Simulation summary

r2SCAN gives Hf4NbC5 (space group R-3m) an imaginary part of the dielectric constant due to interband transitions at 0.5 eV of 38, an imaginary part of the dielectric constant due to interband transitions at 0.75 eV of 26, an imaginary part of the dielectric constant due to interband transitions at 1 eV of 16, an imaginary part of the dielectric constant due to interband transitions at 1.25 eV of 13, an imaginary part of the dielectric constant due to interband transitions at 1.5 eV of 12 and an imaginary part of the dielectric constant due to interband transitions at 2 eV of 14.